Simulation summary

With r2SCAN+rVV10, we obtain for an Al atom (in C2H6Al; bonded to 2 C, and to 2 O of the surface) of the adsorbed product of the step O-H* + AlMe3 → O-AlMe2* + CH4 on GaN(0001) with three OH and one H2O per four outermost Ga atoms, one on each (coverage 0.95 per nm²) (remark: the slab has an unscreened polarization field; the surface is metastable, as it has a lower form; the product may have lower forms) a shortest bond length Al-C of 1.96 Å, a longest bond length Al-C of 1.99 Å, a shortest bond length Al-O (to the surface) of 1.86 Å, a longest bond length Al-O (to the surface) of 1.88 Å and a height above the adsorbate-free surface's top heavy atom of 1.2 Å.

Calculations on an Al atom (bonded to 3 C, and to O of the surface) of intact adsorbed AlMe3 on (10-10) surface of AlN with one OH group bound to each outermost aluminum atom and one hydrogen atom to each outermost nitrogen atom (coverage 1.08 per nm²) with r2SCAN+rVV10 (remark: the surface is metastable, as it has a lower form) yield a shortest bond length Al-C of 1.97 Å, a longest bond length Al-C of 2.01 Å, a bond length Al-O (to the surface) of 1.91 Å and a height above the adsorbate-free surface's top heavy atom of 1.8 Å.